With r2SCAN meta-GGA, we obtain for o-Ni4B3 a lowest bare plasma energy over all polarisations of 2.35 eV and an energy of the lowest plasmon mode of 23.90 eV.